We ran r2SCAN meta-GGA on CsRbCu2S4 (space group No. 38) (3/3 superlattice) and found that its mean distance from Rb to its 8 nearest neighbours is 3.573 Å.